Calculated properties

At the PBEsol on r²SCAN geometries level, substitutional gallium on an tantalum site in a-Ta50C25N25 (mean value over the sites sampled) (remark: not checked against measurements; a learned potential made the glass; only 2 sites gave a value; sites were chosen for an easy hop of the host's atom) shows an activation barrier for a jump into an adjacent vacant Ta site of 0.13 eV.